| Formula | Symmetry | Theory | Cell volume per atom [A^3/atom] |
|---|---|---|---|
| HfTaN2 | P-6m2 | SevenNet-0 (machine-learned potential) | 11 |